Computed values

1. 4H-carborundum, iron on the carbon site, polytype 4H, Fe relaxed away from the quasi-cubic C position, defect charge +2, 2 unpaired electrons, 1×10²⁰ defects per cm³, phonon scattering by carriers excluded: PBEsol (partly with r2SCAN force constants) + T-matrix and Boltzmann transport (remark: the same calculation in r2SCAN missed its lab check on dopants that give free carriers; the defect's scattering is probably a little low; leaves out scattering by the defect's spin or reorientation; from a small supercell, whose images affect the defect strongly; rough, as it relaxed to another structure than r2SCAN's; that move may be an artifact of one k-point; sensitive to a small gap between the defect's levels) average phonon-defect relaxation rate 1/τ at 2 THz, force-constant change only 1.5 ns⁻¹, average phonon-defect relaxation rate 1/τ at 3 THz, force-constant change only 14 ns⁻¹, average phonon-defect relaxation rate 1/τ at 4 THz, force-constant change only 180 ns⁻¹, average phonon-defect relaxation rate 1/τ at 6 THz, force-constant change only 160 ns⁻¹, average phonon-defect relaxation rate 1/τ at 8 THz, force-constant change only 180 ns⁻¹, average phonon-defect relaxation rate 1/τ at 12 THz, force-constant change only 170 ns⁻¹